Within DFT (r2SCAN), Ge in P4_32_12 is found to have a shear modulus of elasticity of 55 GPa and a modulus of elasticity of 127 GPa. Measurements on Ge (Fd-3m) find a shear modulus of 54.5 GPa (isotropic aggregate from single-crystal data) and a Young's modulus of 131.7 GPa (298 K).

NpCuPO in P4/nmm was studied in DFT (PBE), where its net magnetic moment μ equals 0.77 μB per atom.

Li5CuO4 in C2/m was studied in DD-r²SCANH with spin-orbit coupling, where its theoretical band gap equals 3.73 eV.

Within PBE0, CuMn2Ge2O6(OH)4 in P2_1/c is found to have a theoretical smallest direct band-gap energy Eg,dir of 4.19 eV and a ρ_calc of 4.72 g/cc.

Within r²SCAN+U, BaMnSi2O6 in C2/c is found to have a volume per atom of 12.8 Å^3/atom.

Within DFT (r2SCAN), Ta4BeB7 in Cmm2 is found to have a net magnetic moment μ of 0.00 μB per atom.

MnCoSb in P42/mmc was studied in DFT (r2SCAN), where its theoretical band gap equals 0.00 eV.

Within PET-MAD corrected by r²SCAN, SrBeSiO4 in P6_3 (temperature: 1200) is found to have a mean CLTE, 300 K to 1200 K (MD, DFT-corrected potential) of 12.4 ppm/K and a magnitude of the mean CLTE, 300 K to 1200 K of 12.4 ppm/K.